DFT results

At the DFT-PBE level, As2Ca2Mn in Ibam shows a formation energy of -0.9 eV atom⁻¹.
According to r2SCAN+U, O6ReSr2Ti in P4/mmm has a formation energy of -2.9 eV atom⁻¹.